Computed values

B3LYP-D4/C-PCM predicts that the first intermediate in the aqueous cleavage of the Si-Si bond of SiH(SiH3)(OH)-SiH3 (a cluster model of silicon) by OH⁻ (3 further explicit waters, etchant at 1 mol/L, associative path; at this point: adduct) has a Si–Si_LG distance (LG: leaving group) of 2.359 Å.